| Formula | Symmetry | System | Method | Remark | ω<sub>max</sub>(Γ) [cm-1] |
|---|---|---|---|---|---|
| rhombohedral Ti<sub>2</sub>GaC | R3m | - | r²SCAN | without LO-TO splitting | 652 |
| Heusler FeCo2Ge | Fm-3m | +1.2% uniaxial strain along [110] | r²SCAN | without LO-TO splitting | 256 |
| trigonal SrMgCu<sub>2</sub>Ag<sub>2</sub> | P-3m1 | keeping the SrMgCu<sub>2</sub>Zn<sub>2</sub> lattice | HSE | without LO-TO splitting | 220 |
| L11 PtCu | R-3m | +3% biaxial strain in the (11-20) plane | GGA-PBEsol | without LO-TO splitting | 209 |
| orthorhombic In<sub>2</sub>AlBAs<sub>4</sub> | Amm2 | 4 GPa | r²SCAN | without LO-TO splitting | 555 |
| cubic TiIr<sub>6</sub>Rh | Fm-3m | - | GGA-PBEsol | without LO-TO splitting | 219 |
| triclinic Mg<sub>2</sub>Cd<sub>2</sub>Se<sub>2</sub>TeS | P1 | - | GGA-PBEsol | without LO-TO splitting | 321 |
| 1T-PtSe<sub>2</sub> | - | [11-20], [0001] shear strain component = +2.25% | r2SCAN+D3(BJ) | without LO-TO splitting | 228 |